Calculated properties

| formula | lab value | method | calculated smallest valence-to-conduction band separation at the same k-point [eV] |
|---|---|---|---|
| defect chalcopyrite zinc indium selenide | smallest direct gap = 1.82 eV (thiogallate, 300 K, optical) | HSE | 1.94 |